Ti3TeO5 [P31m] by r2SCAN+D3(BJ)-ATM => formation energy from the elements -2.75 eV/atom
Ba$_4$As$_2$HBr [R$\bar{3}$m, #166] by PET-OMAD-S (machine-learned potential) => formation energy from the elements -1.23 eV/atom
Ga4NP2As [I-42m] by PBEsol => formation energy from the elements -0.34 eV/atom
ordered Sn$_{0.2}$Ge$_{0.1}$Si$_{0.7}$ [Imm2, #44] by MS2 (remark: doubtful: it includes the strain energy of another functional's geometry) => formation energy from the elements 0.12 eV/atom
ReLi$_2$Br$_2$Cl$_4$ [P$\bar{1}$, #2] by rVV10 (remark: not the ground state) => formation energy from the elements -1.29 eV/atom
Cu$_3$Rb$_2$KAsP [R3m, #160] by HSE06 => formation energy from the elements -0.37 eV/atom
MoBa$_3$O$_6$ [C2/m, #12] by AM05 => formation energy from the elements -2.52 eV/atom
BeMg4SSe4 [R3m] by r²SCAN => formation energy from the elements -1.34 eV/atom